Simulation summary

DD-PBE0 on r2SCAN geometries run on Sb interstitial in hydrogenated amorphous silicon carbonitride (a-SiCN:H, 39 at.% H), net charge 0, mean of the cells (remark: not checked against measurements; the glass is a bond-switching model; charge or spin leaves the guest in some cells) finished: barrier to migrate 10 Å from its lowest site = 2.84 eV
r2SCAN ΔSCF run on amorphous In-Ga-O with In:Ga = 3:1, Ga atom (with a share of the trapped electrons; neighbours O at 1.86, 1.88 and 1.89 Å; nearest metal In at 2.74 Å; 1.31 Å from the defect) at an O vacancy holding one H (charge -1; as H on metal; the missing O was bonded to 3 In and 1 Ga; nearest metals Ga at 1.3 Å, In at 1.7 Å, In at 2.6 Å, In at 2.6 Å and In at 3.7 Å) (remark: not checked against measurements; a learned potential made the glass; metals trap two of the electrons, and in HSE06 such forms are almost never as stable as charge +1; without the cell's charged background, about 0.2 eV higher per unit of positive charge) finished: core-level Ga 2p binding-energy shift (relative to its element's mean in the defect-free film) = -0.11 eV
r2SCAN on r2SCAN+rVV10 geometries run on a-ZrO₂, reaction Zr-O + H2O → Zr-OH + H-O of one molecule with one Zr-O bond, attack on Zr bonded to 7 O, cleaving one typical 2.02 Å bond to O that links 3 Zr, at 107° and 145° to that bond (remark: barely checked against measurements; a learned potential made the glass; other bonds change too; probably about 0.2 eV too low, to judge by coupled cluster on molecules; the search is unsure in glasses with a metal; includes the molecule's move from another atom, where it may react more easily; the attacked bond doesn't fully break) finished: activation barrier (from the molecule's lowest state beside the bond) = 0.81 eV
ωB97M-V//ωB97X-D3(BJ) run on gas-phase dissociation Ti(MeCp)Cl3⁻ → Ti(MeCp)Cl2 + Cl⁻ (remark: not checked against measurements) finished: dissociation energy at 0 K = 2.20 eV
DFT-r2SCAN run on amorphous Ga-Zn-O with Ga:Zn = 1:1, O atom (bonded to 1 Ga and 3 Zn; to 1 Ga and 2 Zn without the defect; 2.30 Å from the defect) at an O vacancy (charge +2; the missing O was bonded to 1 Ga and 3 Zn; nearest metals Ga at 2.1 Å, Zn at 2.2 Å, Zn at 2.2 Å, Zn at 2.2 Å and Ga at 3.0 Å) (remark: such values missed their lab check; a learned potential made the glass; includes a lasting rearrangement of the glass) finished: quadrupole coupling C_Q of ¹⁷O = -2.54 MHz, field-gradient asymmetry η = 0.88
r2SCAN+SOC + Boltzmann transport with a constant mean free path run on K₂Hg₇ in P-3m1, r2SCAN-relaxed structure (remark: not checked against measurements) finished: transverse orbital magnetoresistance Δρ/ρ (averaged over three axes, with field times mean free path at 100 T nm) = 2.7 %, transverse orbital magnetoresistance Δρ/ρ (averaged over three axes, with field times mean free path at 1000 T nm) = 66 %, longitudinal orbital magnetoresistance Δρ/ρ (averaged over three axes, with field times mean free path at 100 T nm) = 1.1 %, longitudinal orbital magnetoresistance Δρ/ρ (averaged over three axes, with field times mean free path at 1000 T nm) = 19 %
r2SCAN+rVV10//rev-vdW-DF2 run on loss of one H atom from adsorbed CH₂OH to the Rh(111) surface, leaving CHOH* and H* (remark: the same calculation in rev-vdW-DF2 missed its lab check; the slab's lower magnetic state isn't used) finished: activation barrier from the adsorbed reactant = 0.31 eV
PBEsol on HSE06 geometries run on SiO₂ on the (001) surface of Si₀.₅Ge₀.₅ constrained in plane to the silicon lattice, O vacancy with added N (charge -1; 0.1 Å into the Si0.5Ge0.5 from the interface; nearest its centre are N at 0.0 Å, Si at 1.6 Å and Si at 1.6 Å) in a stack (remark: atoms' shifts narrowly missed their lab check; one small model of the interface; the alloy is an ordered stand-in; includes a wider rearrangement of the stack; atoms move off their sites) finished: initial-state Si 2p binding-energy shift caused by the defect (one atom 1.6 Å from the defect's centre, the lower in value of 2 sorts there) = -1.27 eV, initial-state Si 2p binding-energy shift caused by the defect (one atom 1.6 Å from the defect's centre, the higher in value of 2 sorts there) = -0.73 eV, initial-state O 1s binding-energy shift caused by the defect (one atom 2.7 Å from the defect's centre, the lower in value of 2 sorts there) = -0.67 eV, initial-state O 1s binding-energy shift caused by the defect (one atom 2.7 Å from the defect's centre, the higher in value of 2 sorts there) = -0.56 eV, initial-state O 1s binding-energy shift caused by the defect (one atom 2.8 Å from the defect's centre) = -0.45 eV, initial-state Si 2p binding-energy shift caused by the defect (one atom 3.2 Å from the defect's centre) = -0.91 eV